First-principles data

We ran r2SCAN on HgP2 (P21/c) and found that its elastic constant C46 is 5.7 GPa.
When FeCr5V6 (Immm) is calculated with r2SCAN, the elastic constant C44 is 45.0 GPa, the elastic constant C55 is 106 GPa and the elastic constant C66 is 42.4 GPa.